LDA (VWN) predicts that TiNiCoAl in F-43m (at 8 GPa) has a density of states within about 0.2 eV of the Fermi level of 0.885 states/eV per atom and a mean Fermi velocity of 2.708 10⁵ m/s.

PBEsol+SOC predicts that trigonal Y3Sb2Te in P-3m1 has a density of states within about 0.2 eV of the Fermi level of 0.301 states/eV per atom.

DFT (LDA) gives tetragonal Pt3RhHf2 in P4mm a density of states within about 0.2 eV of the Fermi level of 0.813 states/eV per atom.

rVV10 predicts that monoclinic Al2Ti in P2_1/m (same cell size and shape as NiAl2) has a density of states within about 0.2 eV of the Fermi level of 0.794 states/eV per atom.

mBEEF predicts that hexagonal Ti4N2AsSb in P-6m2 has a density of states within about 0.2 eV of the Fermi level of 0.518 states/eV per atom.

PBEsol+SOC gives rhombohedral SnInSb2 in R-3m (remark: doubtful) a density of states within about 0.2 eV of the Fermi level of 0.527 states/eV per atom.

DFT-PBEsol gives tetragonal ZrY2Mg3 in P4/mmm a density of states within about 0.2 eV of the Fermi level of 1.113 states/eV per atom, a shear modulus (Hill average) of 22.92 GPa, a Young's modulus (Hill average) of 59.70 GPa, an elastic constant C11 of 62.20 GPa, an elastic constant C12 of 45.67 GPa and an elastic constant C13 of 45.33 GPa.

DFT-PBEsol gives tetragonal VGe2 in I4/mmm (shear strain of +3.6% between the [001] and [110] directions) a density of states within about 0.2 eV of the Fermi level of 0.428 states/eV per atom, a mean Fermi velocity of 4.792 10⁵ m/s, an energy relative to the unstrained cell of 8.996 meV/atom and a shear stress of 5.564 GPa.

DFT-r2SCAN predicts that hexagonal Ru3ScB2 in P6/mmm has a density of states within about 0.2 eV of the Fermi level of 0.595 states/eV per atom, a Drude plasma energy (mean over directions) of 4.557 eV, a Drude plasma energy (in the basal plane) of 3.847 eV, a Drude plasma energy (along c) of 5.720 eV, a resistivity times mean free path, ρλ (mean over directions) of 11.07 10⁻¹⁶ Ω m² and a resistivity times mean free path, ρλ (in the basal plane) of 13.43 10⁻¹⁶ Ω m².

OFR2 gives SrIr2As2 in I4/mmm a density of states within about 0.2 eV of the Fermi level of 0.416 states/eV per atom.

LDA (VWN) gives orthorhombic PtRhRuV in Pmmm a density of states within about 0.2 eV of the Fermi level of 0.602 states/eV per atom and a mean Fermi velocity of 4.633 10⁵ m/s.

SCAN gives trigonal Ta3HfC2N2 in P3m1 a density of states within about 0.2 eV of the Fermi level of 0.369 states/eV per atom.

DFT-HSE06 gives tetragonal InPd2W in P4/mmm a density of states within about 0.2 eV of the Fermi level of 0.517 states/eV per atom, a shear modulus (Hill average) of 74.66 GPa, a Young's modulus (Hill average) of 197.7 GPa, an elastic constant C11 of 326.6 GPa, an elastic constant C12 of 100.7 GPa and an elastic constant C13 of 146.2 GPa.

DFT-PBEsol gives hexagonal Ag5Sr in P6/mmm (+3% equibiaxial strain in (11-20), other strain components zero) a density of states within about 0.2 eV of the Fermi level of 0.401 states/eV per atom, an energy relative to the unstrained cell of 18.68 meV/atom and a mean in-plane stress, positive in tension of 4.484 GPa.

mBEEF gives cubic Sn in Pm-3n a density of states within about 0.2 eV of the Fermi level of 0.557 states/eV per atom.

DFT-PBEsol predicts that orthorhombic Sn2AlGaRh4 in Pmmm (same cell size and shape as Co4GaAlSn2) has a density of states within about 0.2 eV of the Fermi level of 0.703 states/eV per atom.

SCAN predicts that L12 HfPt3 in Pm-3m has a density of states within about 0.2 eV of the Fermi level of 0.051 states/eV per atom.

DFT-HSE06 predicts that orthorhombic PbGe3Si in Imm2 has a density of states within about 0.2 eV of the Fermi level of 0.022 states/eV per atom.

DFT (LDA) predicts that trigonal PbGa2Ni2 in P-3m1 has a density of states within about 0.2 eV of the Fermi level of 0.271 states/eV per atom.

vdW-DF3-opt1 gives ZrCuZn2 in F-43m a density of states within about 0.2 eV of the Fermi level of 0.346 states/eV per atom and a mean Fermi velocity of 6.550 10⁵ m/s.

r2SCAN+SOC predicts that tetragonal In2AuNi in P4/mmm (under 10 GPa) has a density of states within about 0.2 eV of the Fermi level of 0.250 states/eV per atom and a mean Fermi velocity of 11.03 10⁵ m/s.

r2SCAN+rVV10 gives La2Pt2O3N in Fmmm a density of states within about 0.2 eV of the Fermi level of 0.201 states/eV per atom.

vdW-DF-cx gives Y2ZnSi in Amm2 (on the lattice of Y2ZnAl) a density of states within about 0.2 eV of the Fermi level of 1.137 states/eV per atom and a mean Fermi velocity of 2.423 10⁵ m/s.

AM05 gives cubic CuAuSr2 in Fm-3m a density of states within about 0.2 eV of the Fermi level of 0.748 states/eV per atom, a mean Fermi velocity of 5.732 10⁵ m/s, a shear modulus (Hill average) of 18.98 GPa, a Young's modulus (Hill average) of 48.60 GPa, an elastic constant C11 of 60.50 GPa and an elastic constant C12 of 25.12 GPa.